DFT-PBEsol run on intermetallic HfAu4Al3 (P4/mmm, no. 123) finished: bulk elastic modulus = 145 GPa
hybrid DFT (HSE06) run on BaMg4Ga2Al (P4/mmm) finished: computed E_gap = 0.00 eV